Compound & Space group & System & Theory & Remark & Result \\
\hline
Ba3SeO6 & R-3 & Sr substituting for Ba (6-fold site), 1 in 9 & hybrid DFT (HSE06) & doubtful: it includes the strain energy of another functional's geometry & substitution energy -0.66 eV \\
Pt2NiAg & - & (11-20) film, slab thickness of about 8 Å & hybrid DFT (HSE06) & - & theoretical band gap 0.00 eV \\
RuAl2 & Fddd & Fe substitutional on Ru (Fe_{Ru}), 1 in every 16 substituted & DFT (PBEsol) & - & substitution energy 1.14 eV \\
ReGa3 (100) & P42/mnm & 6.5 Å thick film & BEEF-vdW & - & work function 4.42 eV \\
LiH3N3C3O3Cl & R3m & neutral O vacancy (V_{O}), vs. pure elements, 28 atoms/cell & MACE-MPA-0 (machine-learned potential) & - & formation energy 4.53 eV \\
orthorhombic perovskite lanthanum yttrium oxide (001) & - & 5.8 Å thick film & WC & doubtful: it includes the strain energy of another functional's geometry & surface energy 1.25 J/m² \\
BaSiTe3 & P-1 & - & DFT (r2SCAN) & - & volume 37.6 Å³ per atom \\
CoPt2Ni (100) & I4/mmm & 3.8 Å thick film & PBEsol+DMFT & - & largest lasting moment of a d shell in the paramagnet 1.909 μB; largest instantaneous moment of a d shell 2.037 μB \\
La2Ag3InAl4 & P-4m2 & Au substitutional on Ag (Au_{Ag}) (5-fold site), 1 in every 12 substituted & OFR2 & doubtful: it includes the strain energy of another functional's geometry & substitution energy -1.17 eV \\
ScGaMgO4 & R3m & Li substitutional on Mg (Li_{Mg}), 1 in every 4 substituted & DFT (PBEsol) & doubtful: the moment doesn't fit the electron count, so bands are partly filled on this k-mesh & net spin moment of the cell 0.895 μB; largest spin moment on one atom 0.111 μB \\
Si4Se3S & C2 & - & r2SCAN+rVV10 & - & density 3.074 g/cm³; mean distance to the nearest neighbour 2.252 Å; lattice constant a 7.187 Å; lattice constant b 12.43 Å; lattice constant c 4.668 Å; β of the conventional cell 98.92 ° \\
SrPb2Br6 & C2/m & - & hybrid DFT (HSE06) & - & hole mass (harmonic mean over directions) 1.822 m_e \\
V3Mn2Fe & P4/mmm & - & PET-OMat-S (machine-learned potential) & - & elastic constant C44 87.60 GPa; Poisson's ratio (Hill average) 0.292; longitudinal speed of sound in a polycrystal 6.876 km/s; transverse speed of sound in a polycrystal 3.725 km/s; elastic Debye temperature 543.1 K \\
Zr4Pt2Pd2Al3Ga & Imm2 & - & PET-OMAD-S (machine-learned potential) & - & transverse speed of sound in a polycrystal 2.247 km/s; elastic Debye temperature 293.4 K \\
Ta2V3Ni & R-3m & neutral Ta-on-Ni antisite (Ta_{Ni}), simulation box of 24 atoms & hybrid DFT (HSE06) & - & density of states within about 0.4 eV of the Fermi level 0.676 states/eV per atom \\
M-type yttrium tantalate & - & Li substitutional on Ta (Li_{Ta}), 1 in every 8 substituted & DD-PBE0 & - & theoretical gap between filled and empty levels 3.055 eV; net spin moment of the cell 4 μB; largest spin moment on one atom 0.721 μB \\
SrAg4 (100) & I4/mmm & 6.4 Å thick film & v2-sregTM & doubtful & density of states within about 0.2 eV of the Fermi level 0.384 states/eV per atom \\
HgFeC4N4S4 & I-4 & B substitutional on C (B_{C}), with 25% boron & BLYP+U & - & net spin moment of the cell 5 μB; largest spin moment on one atom 4.064 μB \\
Y2S2Se & Immm & - & hybrid DFT (HSE06) & - & theoretical widest gap near the Fermi level 2.747 eV; theoretical gap between filled and empty levels 2.747 eV \\
LaCu2 (100) & I41/amd & 11.9 Å thick film & DFT (r2SCAN) & - & work function 3.15 eV \\
FeBi2F8 (100) & C2/m & 9.3 Å thick film & WC & - & largest spin moment on one atom 3.501 μB \\
Y2TeSe & P63/mmc & - & DFT (r2SCAN) & - & density of states within about 0.4 eV of the Fermi level 0.359 states/eV per atom \\
La3Pd5Si & C2/m & Ag substitutional on Pd (Ag_{Pd}) (12-fold site), 1 in every 20 substituted & MS-B86bl & - & density of states within about 0.4 eV of the Fermi level 0.510 states/eV per atom \\
NbZn2Ga & P4/mmm & neutral Ga vacancy (V_{Ga}), simulation box of 32 atoms & optB88-vdW & - & density of states within about 0.4 eV of the Fermi level 0.283 states/eV per atom \\
CrCuAl & P4/nmm & - & SevenNet-l3i5 (machine-learned potential) & - & volume 12.9 Å³ per atom \\
Al6PAs5 & R3 & - & PET-OMAD-S+D3(BJ) (machine-learned potential) & - & elastic Debye temperature 374.4 K \\
Cu2HgSnSTe3 & Cm & Cd substitutional on Hg (Cd_{Hg}), 1 in every 4 substituted & DFT (PBEsol) & - & density of states within about 0.4 eV of the Fermi level 0.153 states/eV per atom \\
ZnSbI & Cmcm & sheet, 2 monolayers & r2SCAN+D3(BJ) & - & cleavage energy 0.21 J/m² \\
Be4Si3CN8 & C2 & - & SG4 & - & electron effective mass 0.38 electron masses \\
Sr2CoMoO6 & I4/m & - & DFT (r2SCAN) & - & volume 12.3 Å³ per atom \\
Sn3Ge7Si6 & Cm & neutral Si-on-Ge antisite (site 1 of 7), 48-atom cell & DFT (r2SCAN) & - & mean outward shift of the defect site's first shell of neighbours -0.038 Å; largest shift of a host atom 0.039 Å \\
Ti6N2O (10-10) & P-31m & 8.9 Å thick film & hybrid DFT (HSE06) & - & theoretical band gap 0.00 eV \\